DFT results

Compound, Symmetry, Case, Functional, Remark, Result
Ga2Al5BAs8, Fmm2, "neutral As vacancy (site 2 of 4), 32-atom cell", DFT (r2SCAN), -, largest displacement magnitude among host-lattice atoms 0.647 Å
Au3La3As2PH3, R3, -, vdW-DF2, -, E_f -0.74 eV per atom
Sn2TiS4TeSe, Cm, -, rMS-RPBEl, doubtful: it includes the strain energy of another functional's geometry, enthalpy of mixing ΔH_mix from the C2/m end members Sn2TiS4Se2 and Sn2TiS4Te2 -7.671 meV per atom
Ti3PdAl2, Cmmm, -, DFT (r2SCAN), -, cell volume per atom 15.7 Å³ per atom